Calculated properties

- Mn2CoAl2B2 (space group Cmmm): SOGGA density of states within about 0.4 eV of the Fermi level 0.559 states/eV per atom, spin polarisation near the Fermi level 16.18 %, largest spin moment on one atom 0.350 μB
- Nb5WC2N4 (space group Imm2): HSE06 hybrid DFT density of states within about 0.4 eV of the Fermi level 0.276 states/eV per atom
- Zr2Ti4NbN7 (space group R-3m), Sn_Ti defect (site 2 of 2), dopant: Sn, 8.33%: DFT (PBEsol) density of states within about 0.4 eV of the Fermi level 0.396 states/eV per atom
- γ′-Ni3Al (space group Pm-3m), Nb substituting for Ni, 1 in 24: PBEsol+SOC density of states within about 0.4 eV of the Fermi level 0.883 states/eV per atom, net spin moment of the cell 0.027 μB, largest spin moment on one atom 0.005 μB